At the PBEsol level, a neutral Mg monovacancy (next to 6 Mg, 2 Y and 4 Zn) in Mg₇YZn₅ (space group Cm, no. 8) (26-site supercell, all Δμ = 0 relative to the elemental phases) shows a defect formation enthalpy ΔHf of 0.7 eV.
At the HSE06 level, a neutral Cu-on-Ru antisite in RuCuAl₆ (space group P2/m, no. 10) (32-site supercell, all Δμ = 0 relative to the elemental phases) (remark: doubtful: it includes the strain energy of another functional's geometry) shows a defect formation enthalpy ΔHf of 1.3 eV.